DFT results

Q: What does HSE06 ΔSCF give for an O atom (bonded to 2 Si at 1.62 Å with an angle of 138°; 3.3 Å from the defect's centre; 0.3 Å into the amorphous HfO2 from the SiO2/HfO2 interface nearest the channel's lower face) at interstitial H (charge +1; 1.2 Å into the amorphous HfO2 from the SiO2/HfO2 interface nearest the channel's lower face) in a stack of HfO2/SiO2 on Si(110) (remark: atoms' shifts narrowly missed their lab check; one small model of the interface; includes this model's interface dipole)?
A: The core-level O 1s binding-energy shift (relative to the mean line inside the amorphous SiO2 on the channel's upper face without the defect) is 0.27 eV.

Q: What does HSE06 ΔSCF give for an O atom (bonded to 1 P at 1.59 Å and 1 Si at 1.60 Å with an angle of 159°; bonded to the added P; 3.9 Å into the amorphous SiO2 from the interface) at a Si dangling bond (backed by three O) with P in place of the Si (charge 0; 4.3 Å into the amorphous SiO2 from the interface) in a stack of SiO2-capped Si0.75Ge0.25(110) pseudomorphically strained to silicon (remark: atoms' shifts narrowly missed their lab check; one small model of the interface)?
A: The core-level O 1s binding-energy shift (relative to the same atom without the defect) is 0.00 eV.

Task: estimate the HSE06 ΔSCF on r2SCAN geometries result for the O atom (of those within 4 Å) whose 1s level changes most at an O vacancy (charge +2) in amorphous In-Ga-Zn oxide (In:Ga:Zn = 5:1:6) (remark: not checked against measurements; a learned potential made the glass; without the cell's charged background, about 0.2 eV higher per unit of positive charge; some sites aren't minima in HSE06; some sites include a lasting rearrangement of the glass).
Answer: core-level O 1s binding-energy shift (relative to its element's mean in the defect-free film, mean over the 5 sites where it's bonded to 1 In and 3 Zn) 0.64 eV

Q: What does HSE06 ΔSCF on r2SCAN geometries give for an O atom (of a hydroxyl; neighbours Ga at 1.88 Å (which has 5 O), Ga at 1.98 Å (5 O); H at 0.969 Å; 0.97 Å from the defect) at interstitial H (charge -1; as a hydroxyl; nearest metals Ga at 2.3 Å, Ga at 2.3 Å, Zn at 2.8 Å, Zn at 3.0 Å and In at 3.0 Å) in amorphous In-Ga-Zn oxide (In:Ga:Zn = 1:2:1) (remark: a learned potential made the glass; metals trap two of the electrons, and in HSE06 such forms are almost never as stable as charge +1; includes a lasting rearrangement of the glass; without the cell's charged background, about 0.2 eV higher per unit of positive charge)?
A: The core-level O 1s binding-energy shift (relative to its element's mean in the defect-free film) is 0.67 eV.